The ligand transfer F* + CCl4 → Cl* + CFCl3, which hands Cl to a top Hf atom (originally bonded to 5 F and 1 O) on amorphous HfO2 film surface carrying 6.7 fluorine atoms per nm² (1.19 nm^2 surface supercell) was studied in HSE06-D3(BJ)//r2SCAN+rVV10 (remark: not checked against measurements; one patch of a glass that a learned potential made; the surface is metastable, as it has a lower form), where its reactant adsorption energy before reaction (negative means binding) equals -0.85 eV, its energy of the separated products relative to the separated reactants equals -0.05 eV, its E(adsorbed products) − E(separated reactants) equals -0.81 eV and its product desorption energy equals 0.77 eV.